oxygen interstitial near the interface between orthorhombic Hf₀.₅Zr₀.₅O₂(100) and amorphous Al₂O₃ (0.6 Å into the orthorhombic Hf0.5Zr0.5O2 from interface 1, bonded to 1 Al + 1 Hf + 1 O + 1 Zr at charge +2, bonded to 1 Al + 1 Hf + 1 Zr at charge -2) was studied in HSE06 (remark: one site in one model; a metastable level; the defect moves or rebonds away from this site; this method missed its lab check), where its Et − Ev (0/-1), a-Al₂O₃ equals 2.53 eV, its trap depth below the conduction band of amorphous Al₂O₃, 0/-1 transition equals 2.91 eV, its defect charge transition energy (-1/-2) above the valence band edge of orthorhombic Hf₀.₅Zr₀.₅O₂ equals 2.09 eV, its (-1/-2) transition level below the conduction band minimum of orthorhombic Hf₀.₅Zr₀.₅O₂ equals 3.48 eV, its Et − Ev (-1/-2), a-Al₂O₃ equals 1.77 eV and its trap depth below the conduction band of amorphous Al₂O₃, -1/-2 transition equals 3.67 eV.

H interstitial close to the Ge(001)/Al₂O₃ interface (6.8 Å into the Ge from interface 2, the lower (001) face of Ge against Al2O3, bonded to 2 Ge at charge +1, bonded to 1 Ge at charge -1) was studied in HSE06 (remark: one site in one model; a metastable level; not converged with the cell's size; this method missed its lab check), where its Et − Ev (0/-1), a-Al₂O₃ equals 2.53 eV and its trap depth below the conduction band of amorphous Al₂O₃, 0/-1 transition equals 2.91 eV.

Within HSE06, a Ga vacancy near the Al₂O₃/Ga-terminated GaAs(001) interface (3.2 Å into the GaAs from interface 1, the upper cation-terminated (001) face of GaAs against Al2O3, at a site bonded to 4 As) (remark: one site in one model; a metastable level; includes a wider rearrangement of the stack; the defect moves or rebonds away from this site; not converged with the cell's size; this method missed its lab check) is found to have an Et − Ev (+2/+1), a-Al₂O₃ of 2.88 eV, a trap depth below the conduction band of amorphous Al₂O₃, +2/+1 transition of 2.55 eV, a trap energy ET − EV for the +1/0 transition, with respect to the GaAs valence band of 1.21 eV, a thermodynamic transition level (+1/0), energy below the conduction band edge of GaAs of 0.04 eV, an Et − Ev (+1/0), a-Al₂O₃ of 3.96 eV and a trap depth below the conduction band of amorphous Al₂O₃, +1/0 transition of 1.48 eV.

Within HSE06, Al-site Si near the a-Al₂O₃/a-SiO₂ interface (1.0 Å into the amorphous Al2O3 from interface 2, at a site bonded to 4 O) (remark: one site in one model; a metastable level; the glass itself may hold the carrier; this method missed its lab check) is found to have an Et − Ev (0/-1), a-Al₂O₃ of 5.11 eV, a trap depth below the conduction band of amorphous Al₂O₃, 0/-1 transition of 0.32 eV, an Et − Ev (0/-1), a-SiO₂ of 5.60 eV and a trap depth below the conduction band of amorphous SiO₂, 0/-1 transition of 1.87 eV.

Within HSE06, gallium interstitial close to the amorphous Al₂O₃/amorphous InGaZn₄O₇ interface (0.2 Å into the amorphous Al2O3 from interface 1, bonded to 4 O at charge +3, bonded to 3 O + 2 Zn at charge +1) (remark: one site in one model; one charge is only metastable; includes a wider rearrangement of the stack; the defect moves or rebonds away from this site; not converged with the cell's size; its depth differs with its charge; this method missed its lab check) is found to have an Et − Ev (+3/+1), a-Al₂O₃ of 2.35 eV and a trap depth below the conduction band of amorphous Al₂O₃, +3/+1 transition of 3.08 eV.

Within HSE06, substitutional N on the O site near the interface of Al₂O₃ on GaN(0001) (1.1 Å into the amorphous Al2O3 from interface 1, the Ga face, (0001), of GaN against Al2O3, at a site bonded to 2 Al + 1 Ga) (remark: one site in one model; one charge is only metastable; the glass itself may hold the carrier; includes a wider rearrangement of the stack; not converged with the cell's size; this method missed its lab check) is found to have an Et − Ev (+4/+3), a-Al₂O₃ of 0.42 eV and a trap depth below the conduction band of amorphous Al₂O₃, +4/+3 transition of 5.02 eV.